crystal & system & functional & remark & surface deformation energy [eV] & molecular deformation energy on adsorption [eV] & interaction energy of the strained adsorbate and surface in the distortion/interaction analysis [eV] & non-local dispersion part of the adsorption energy [eV] & adsorption-induced change in zero-point energy [eV] & highest harmonic ν̃ of the adsorbate [cm^-1] \\
\hline
adsorption of O2 on fluorinated wurtzite ZnO(0001) carrying 5.6 bridging F per square nanometre & intact molecule, surface coverage 0.92 nm^-2 & r²SCAN+rVV10 & the slab has an unscreened polarization field & 0.00 & 0.00 & -0.27 & -0.13 & 0.02 & 1590 \\
MeOH adsorbed on α-cristobalite SiO2(101) with 4.9 NH2 per nm² & intact molecule, surface coverage 0.61 nm^-2 & r²SCAN+rVV10 & the surface is metastable, as it has a lower form & 0.09 & 0.01 & -0.71 & -0.16 & 0.05 & 3451 \\